DFT results

formula & system & theory & remark & result \\
\hline
gas-phase reaction Hf(CH3)2Cp2 + HOSiH2OSiH2OH → Hf(OSiH2OSiH2OH)(CH3)Cp2 + CH4 & path: direct proton transfer from the second OH; second reactant: a molecular model of a pair of neighbouring silanols; surface modeled: silica & PBE0-D3(BJ)//ωB97X-D3(BJ) & not checked against measurements & activation enthalpy at 298 K relative to the separated reactants on the singlet surface 1.9 kJ/mol \\
gas-phase protolysis WHCp2I + HI → WCp2I2 + H2 & - & r2SCAN-D4//ωB97X-D3(BJ) & the same calculation in ωB97M-V missed its lab check on activation energies & activation enthalpy at 298 K relative to the separated reactants on the singlet surface 108.7 kJ/mol \\
the gas-phase abstraction Ir(EtCp)(CO)2 + H → Ir(cyclo[C(CH2CH2)CHCHCHCH])(CO)2 + H2 & - & PBE0-D3(BJ)//ωB97X-D3(BJ) & the same calculation in ωB97M-V missed its lab check on activation energies & enthalpy barrier at 298 K with respect to the free reactants on the doublet potential energy surface 25.2 kJ/mol \\
gas-phase proton-transfer reaction SiHCl(OCH$_3$)$_2$ + CH$_3$OH → SiH(OCH$_3$)$_3$ + HCl & - & PBE0-D3(BJ)//ωB97X-D3(BJ) & the same calculation in ωB97M-V missed its lab check on activation energies & activation enthalpy at 298 K relative to the separated reactants on the singlet surface 45.5 kJ/mol \\
the gas-phase protolysis MoH2Cp2 + (CH3)3CNH2 → MoH((CH3)3CNH)Cp2 + H2 & - & PBE0-D3(BJ)//ωB97X-D3(BJ) & the same calculation in ωB97M-V missed its lab check on activation energies & activation enthalpy at 298 K relative to the separated reactants on the singlet surface 270.9 kJ/mol \\
gas-phase reaction Bi(iPr)3 → BiH(iPr)2 + propene & - & ωB97M(2)//ωB97M-V & not checked against measurements & ΔH‡_298K for a single step 231.0 kJ/mol \\
protonolysis reaction RuClF4(g) + HCl(g) → RuCl2F3(g) + HF(g) & - & ωB97M-V//ωB97X-D3(BJ) & this method missed its lab check on activation energies; the saddle lies below the separated products & Δ‡H at 298 K (quartet path, vs. separated reactants) -31.3 kJ/mol \\
gas-phase proton-transfer reaction Ga(C$_2$H$_5$)$_2$(OH) + H$_2$O → Ga(C$_2$H$_5$)(OH)$_2$ + C$_2$H$_6$ & - & PBE0-D3(BJ)//ωB97X-D3(BJ) & the same calculation in ωB97M-V missed its lab check on activation energies & activation enthalpy at 298 K relative to the separated reactants on the singlet surface 43.3 kJ/mol \\
gas-phase abstraction Ru(PhEt)(chd) + F → Ru(cyclo[C(CHCH3)CHCHCHCHCH])(chd) + HF & PhEt: ethylbenzene, chd: 1,3-cyclohexadiene & ωB97M-V//ωB97X-D3(BJ) & this method missed its lab check on activation energies & enthalpy barrier at 298 K with respect to the free reactants on the doublet potential energy surface -173.2 kJ/mol \\
the gas-phase ligand exchange TiH(CH3)Cp2 + SiH4 → TiH2Cp2 + SiH3CH3 & - & PBE0-D3(BJ)//ωB97X-D3(BJ) & not checked against measurements & activation enthalpy at 298 K relative to the separated reactants on the singlet surface 40.8 kJ/mol \\
gas-phase reaction MoO$_2$Cl$_2$ + CH$_3$C(O)OH → MoO$_2$(CH$_3$C(O)O)Cl + HCl & - & PBE0-D3(BJ)//ωB97X-D3(BJ) & the same calculation in ωB97M-V missed its lab check on activation energies & activation enthalpy at 298 K relative to the separated reactants on the singlet surface 16.1 kJ/mol \\
gas-phase abstraction Pt(CH3)2(cod) + Br → Pt(CH2)(CH3)(cod) + HBr & cod: 1,5-cyclooctadiene & ωB97M-V//ωB97X-D3(BJ) & this method missed its lab check on activation energies; the saddle lies below the separated products & enthalpy barrier at 298 K with respect to the free reactants on the doublet potential energy surface 15.1 kJ/mol \\